Ti substituting for Al at the coincidence interface of NiAl(110) with Ta-terminated WC-type TaN(0001), most stable site, one solute atom per 1.51 nm², matched at 13:20 surface cells, rotated by 16.1°, TaN strained by 1.5% and -0.6% by r2SCAN (remark: an idealized interface, with no sites tried inside the TaN) → minimum Ti-Ni distance from the solute 2.41 Å, minimum Ti-Al distance from the solute 2.85 Å, site volume of the Ti solute from Voronoi tessellation 12.2 Å3